Q: What does DFT (LDA) give for a nanosheet of SnO (No. 31) (3 layers)?
A: The electron affinity is 3.48 eV.
When SnO (P4/nmm) is measured, the electron affinity is 3.8 eV (printed film about 4 nm thick, UPS).

Q: What does DFT (LDA) give for In3AlP3Sb (No. 38)?
A: The calculated energy band gap is 0.35 eV.

Task: estimate the DFT-r2SCAN result for the (110) facet of MoB (No. 141) (5.5 Å film).
Answer: vacuum work function 4.71 eV

Q: What does DFT-PBEsol give for the (11-20) facet of Li4PCl (No. 166) (6.3 Å film)?
A: The E_vac − E_VBM is 4.01 eV.

Task: estimate the DFT-PBEsol result for HfTaSe2Te2 (No. 6).
Answer: density of states N(E) averaged over approximately E_F ± 0.2 eV 0.441 states/eV per atom

Q: What does revPBE give for the (100) facet of PtPdSi2 (No. 31) (7.1 Å film)?
A: The density of states N(E) averaged over approximately E_F ± 0.2 eV is 0.384 states/eV per atom.

Task: estimate the HSEsol result for the (0001) surface of ilmenite-type MgGeO3 (R-3) (9.2 Å film).
Answer: electron affinity 1.64 eV

Q: What does PBEsol+D3 give for ordered SnS0.5Se1.5 (No. 8) (remark: doubtful)?
A: The hole effective mass (harmonic mean over directions) is 0.866 m_0.

Task: estimate the DFT-PBEsol result for a neutral lutetium antisite on the iron site in LuFe2 (No. 227) (24-atom cell).
Answer: density of states N(E) averaged over approximately E_F ± 0.4 eV 0.946 states/eV per atom, spin polarization P close to the Fermi level -6.20 %, net magnetic moment of the simulation cell (spin only) 18.99 Bohr magnetons and maximum site-projected spin moment 1.662 Bohr magnetons

Task: estimate the DFT (LDA) result for the (010) facet of HfZr2N3 (No. 71) (9.1 Å film).
Answer: vacuum work function 2.48 eV

Task: estimate the revTPSS result for YScInN3 (I4mm).
Answer: calculated energy band gap 0.65 eV

Q: What does MACE-MPA-0 (machine-learned potential) give for the (100) surface of Mg4ZnO5 (C2/m) (4.3 Å film)?
A: The E_surf is 2.68 J m⁻².